| Formula | Symmetry | Theory | V/N [Å³/atom] |
|---|---|---|---|
| BaCa2Zn | P4/mmm | HISS+SOC | 39 |